Computed values

crystal; symmetry; functional; modulus of elasticity in shear [GPa]; elastic modulus (E) [GPa]; Poisson's ratio (μ); crystallographic density D_x [g/cc]; bulk modulus −V(∂P/∂V) [GPa]; universal anisotropic index
Ag6 Ca1 Sn2; P4/mmm; r2SCAN; 16.1; 44.9; 0.39; 7.94; 68.1; 3.0
Ag2 Co1 Sc8; C2/m; r2SCAN; 34.2; 88.0; 0.29; 4.50; 69.0; 0.39